Task: estimate the HSE06//r2SCAN+rVV10 result for the removal of one surface atom as H2O(g) on (010)-oriented β-Ga$_{2}$O$_{3}$ with a hydroxylated surface (5.8 bridging and 5.8 terminal OH per nm²), treated with HCl to an adsorbed density of 1.5 nm⁻² (in-plane supercell area: 1.37 nm2) (remark: not checked against measurements; an upper bound).
Answer: E$_{rem}$, lowest value among the sites found, any ligands sourced from the surface 0.70 eV

Q: What does RPBE//r2SCAN+rVV10 give for the removal of one surface atom as CuH(g) on clean Cu(111) surface after uptake of 13.7 H atoms/nm² (in-plane supercell area: 0.66 nm2) (remark: not checked against measurements; an upper bound)?
A: The E$_{rem}$, lowest value among the sites found, any ligands sourced from the surface is 3.04 eV.

Task: estimate the r2SCAN+rVV10 result for the removal of one surface atom as SCl2(g) on monolayer MoS2, after adsorbing 8.6 Cl per nm² (1.40 nm² cell) (remark: not checked against measurements; a rebuilt layer, which a real surface needn't reach; an upper bound; its electronic state is in doubt).
Answer: E$_{rem}$, lowest value among the sites found, any ligands sourced from the surface 1.98 eV

Q: What does r2SCAN+rVV10 give for the removal of one surface atom as HfF4(g) on rearranged form of amorphous HfO2 with F, after adsorbing 0.8 HF per nm² (1.20 nm² cell) (remark: not checked against measurements; an upper bound; one patch of a glass that a learned potential made)?
A: The E$_{rem}$, lowest value among the sites found, any ligands sourced from the surface is 4.97 eV.

Task: estimate the rev-vdW-DF2//r2SCAN+rVV10 result for the removal of one surface atom as SiH4(g) on Si(110)-H surface with 6.4 nm⁻² of additional adsorbed H on top of one H per top Si atom (in-plane supercell area: 1.25 nm2) (remark: not checked against measurements; a rebuilt layer, which a real surface needn't reach; an upper bound).
Answer: E$_{rem}$, lowest value among the sites found, any ligands sourced from the surface 1.91 eV

Q: What does HSE06//r2SCAN+rVV10 give for the removal of one surface atom as SiCl4(g) on Cl-substituted β-Si$_{3}$N$_{4}$(10-10) (4.5 N nm⁻² removed from the bare surface, 3 Cl added per N removed) (in-plane supercell area: 1.32 nm2) (remark: not checked against measurements; a rebuilt layer, which a real surface needn't reach; an upper bound)?
A: The E$_{rem}$, lowest value among the sites found, any ligands sourced from the surface is 4.32 eV.

Q: What does HSE06//r2SCAN+rVV10 give for the removal of one surface atom as InF3(g) on originally adsorbate-free (111) facet of bixbyite In$_{2}$O$_{3}$ after an uptake of 5.1 HF per nm² (in-plane supercell area: 1.78 nm2) (remark: not checked against measurements; a rebuilt layer, which a real surface needn't reach; an upper bound)?
A: The E$_{rem}$, lowest value among the sites found, any ligands sourced from the surface is 3.72 eV.

Q: What does r2SCAN+rVV10 give for the removal of one surface atom as H2O(g) on initially clean anatase TiO$_{2}$(101) after adsorption of 1.7 HCl/nm² (in-plane supercell area: 1.16 nm2) (remark: not checked against measurements; an upper bound)?
A: The E$_{rem}$, lowest value among the sites found, any ligands sourced from the surface is 2.15 eV.

Task: estimate the HSE06//r2SCAN+rVV10 result for the removal of one surface atom as H2O(g) on (0001)-oriented α-Al$_{2}$O$_{3}$ with 5.1 HBr/nm² adsorbed on a previously adsorbate-free surface (in-plane supercell area: 1.37 nm2) (remark: not checked against measurements; an upper bound).
Answer: E$_{rem}$, lowest value among the sites found, any ligands sourced from the surface 2.22 eV

Q: What does HSE06//r2SCAN+rVV10 give for the removal of one surface atom as LaCl3(g) on La$_{2}$O$_{3}$ (0001) facet (hexagonal phase, hydroxylated with OH, rearranged) after an areal HCl uptake of 6.7 nm⁻² (in-plane supercell area: 1.20 nm2) (remark: not checked against measurements; a rebuilt layer, which a real surface needn't reach; an upper bound)?
A: The E$_{rem}$, lowest value among the sites found, any ligands sourced from the surface is 4.11 eV.

Task: estimate the RPBE//r2SCAN+rVV10 result for the removal of one surface atom as RuO4(g) on RuAl(110) surface carrying 8.0 adsorbed oxygen atoms per nm², with no adsorbates beforehand (in-plane supercell area: 1.00 nm2) (remark: not checked against measurements; a rebuilt layer, which a real surface needn't reach; an upper bound; r2SCAN+rVV10's magnetism here may be an artefact).
Answer: E$_{rem}$, lowest value among the sites found, any ligands sourced from the surface 11.51 eV

Task: estimate the rev-vdW-DF2//r2SCAN+rVV10 result for the removal of one surface atom as Pd(g) on clean Pd(111) surface after uptake of 1.3 H atoms/nm² (in-plane supercell area: 0.79 nm2) (remark: not checked against measurements; an upper bound; its electronic state is in doubt; r2SCAN+rVV10's magnetism here may be an artefact).
Answer: E$_{rem}$, lowest value among the sites found, any ligands sourced from the surface 5.04 eV

Task: estimate the rev-vdW-DF2//r2SCAN+rVV10 result for the removal of one surface atom as TiO(g) on TiN(100) surface carrying 2.8 adsorbed oxygen atoms per nm², with no adsorbates beforehand (in-plane supercell area: 0.71 nm2) (remark: not checked against measurements; a rebuilt layer, which a real surface needn't reach; an upper bound).
Answer: E$_{rem}$, lowest value among the sites found, any ligands sourced from the surface 7.00 eV

Q: What does RPBE//r2SCAN+rVV10 give for the removal of one surface atom as Ir(g) on clean Ir(111) surface after uptake of 1.3 I atoms/nm² (in-plane supercell area: 0.76 nm2) (remark: not checked against measurements; an upper bound)?
A: The E$_{rem}$, lowest value among the sites found, any ligands sourced from the surface is 7.73 eV.

Q: What does r2SCAN+rVV10 give for the removal of one surface atom as GeF2(g) on clean p(2×2)-reconstructed Ge(100) surface with asymmetric (buckled) dimers after uptake of 4.7 HF/nm² (in-plane supercell area: 1.28 nm2) (remark: not checked against measurements; a rebuilt layer, which a real surface needn't reach; an upper bound)?
A: The E$_{rem}$, lowest value among the sites found, any ligands sourced from the surface is 2.43 eV.

Task: estimate the rev-vdW-DF2//r2SCAN+rVV10 result for the removal of one surface atom as RuF4(g) on Ru(0001) with O preadsorbed in 25% of the hcp hollows (2×2) after an uptake of 15.9 × 10¹⁴ F atoms/cm² (in-plane supercell area: 1.01 nm2) (remark: not checked against measurements; a rebuilt layer, which a real surface needn't reach; an upper bound).
Answer: E$_{rem}$, lowest value among the sites found, any ligands sourced from the surface 1.65 eV

Task: estimate the RPBE//r2SCAN+rVV10 result for the removal of one surface atom as H2O(g) on initially bare rutile SnO2(110), after adsorbing 1.6 HCl per nm² (1.29 nm² cell) (remark: not checked against measurements; an upper bound; sensitive to the slab's thickness).
Answer: E$_{rem}$, lowest value among the sites found, any ligands sourced from the surface 3.92 eV

Q: What does rev-vdW-DF2//r2SCAN+rVV10 give for the removal of one surface atom as Ni(g) on NiAl(110) surface carrying 4.3 adsorbed chlorine atoms per nm², with no adsorbates beforehand (in-plane supercell area: 0.92 nm2) (remark: not checked against measurements; an upper bound)?
A: The E$_{rem}$, lowest value among the sites found, any ligands sourced from the surface is 4.94 eV.

Task: estimate the RPBE//r2SCAN+rVV10 result for the removal of one surface atom as Al(g) on clean Al(110) surface after uptake of 1.1 I atoms/nm² (in-plane supercell area: 0.90 nm2) (remark: not checked against measurements; an upper bound).
Answer: E$_{rem}$, lowest value among the sites found, any ligands sourced from the surface 3.22 eV

Q: What does HSE06//r2SCAN+rVV10 give for the removal of one surface atom as H2O(g) on restructured amorphous SiO$_{2}$ surface bearing OH groups following uptake of 1.4 HCl per nm² (in-plane supercell area: 1.45 nm2) (remark: not checked against measurements; a rebuilt layer, which a real surface needn't reach; an upper bound; one patch of a glass that a learned potential made)?
A: The E$_{rem}$, lowest value among the sites found, any ligands sourced from the surface is 0.61 eV.

Q: What does HSE06//r2SCAN+rVV10 give for the removal of one surface atom as H2O(g) on HF/wz-ZnO(10-10) adsorption system (4.5 molecules nm⁻², initially bare surface) (in-plane supercell area: 1.34 nm2) (remark: not checked against measurements; a rebuilt layer, which a real surface needn't reach; an upper bound)?
A: The E$_{rem}$, lowest value among the sites found, any ligands sourced from the surface is 1.40 eV.

Q: What does HSE06//r2SCAN+rVV10 give for the removal of one surface atom as H2O(g) on rearranged form of amorphous Ta2O5 with OH, after adsorbing 6.3 HF per nm² (1.27 nm² cell) (remark: not checked against measurements; a rebuilt layer, which a real surface needn't reach; an upper bound; one patch of a glass that a learned potential made)?
A: The E$_{rem}$, lowest value among the sites found, any ligands sourced from the surface is 0.67 eV.

Q: What does HSE06//r2SCAN+rVV10 give for the removal of one surface atom as GeH(g) on initially bare Si0.5Ge0.5(100), with buckled dimers (p(2×2)), after adsorbing 4.9 HF per nm² (in-plane supercell area: 1.23 nm2) (remark: not checked against measurements; a rebuilt layer, which a real surface needn't reach; an upper bound; one random arrangement of the alloy)?
A: The E$_{rem}$, lowest value among the sites found, any ligands sourced from the surface is 4.64 eV.

Q: What does rev-vdW-DF2//r2SCAN+rVV10 give for the removal of one surface atom as CF2(g) on initially bare diamond(100), with symmetric dimers (2×1), after adsorbing 15.8 F per nm² (1.01 nm² cell) (remark: not checked against measurements; an upper bound; r2SCAN+rVV10's magnetism here may be an artefact)?
A: The E$_{rem}$, lowest value among the sites found, any ligands sourced from the surface is 7.35 eV.